r²SCAN+rVV10 run on Sr3Cu2O4I2 (I4/mmm) finished: volume = 19.2 Å³/atom
r²SCAN+rVV10 run on BaSb2F12 (P-1) finished: volume = 13.9 Å³/atom
r²SCAN+rVV10 run on Mo0.048Hf0.952S2 (P-3m1), random-alloy phase finished: volume = 22.2 Å³/atom
r2SCAN run on BaMo3O10 (P2_1/c) finished: volume = 13.9 Å³/atom